First-principles data

[DFT-PBEsol] SrRhZn, (100) thin film, film thickness ~9 Å, plane indexed on the ordered lattice, Ru replacing the outermost Rh atoms: net magnetic moment = 0.10 μB per atom
[TASK] K3ReH6 (Fm-3m): net magnetic moment = 0.20 μB per atom
[DFT (LDA)] Ru2RhCoAl4 (R3m), (11-20)-oriented surface, 4.2 Å thick layer: net magnetic moment = 0.24 μB per atom
[DFT-PBEsol] TiRuCoGe (F-43m), (110)-oriented surface, 8.4 Å thick layer: net magnetic moment = 0.00 μB per atom